Computed values

Compound, Space group, System, Theory, Calculated energy band gap [eV]
Ba4Si3O10, #139, -, PBEsol, 2.47
K3GeSe3, #12, (010)-plane biaxial strain: -1.2%, HSE06, 2.86
Ca2SF2, #164, shear strain of +4.5% between the [0001] and [1-100] directions, HSE06, 4.72
Ni2CuAl, #139, -, LDA, 0.00
HfTi3S3Se5, #6, -, rVV10, 0.00
K2PbS2O8, R-3m, -, HSE06, 6.00
Hg4STe3, R3m, on the lattice of Cd4STe3, optPBE-vdW, 0.00
Ga4PAs2Sb, #111, with the lattice vectors of Al4PAs2Sb, HSE06, 0.86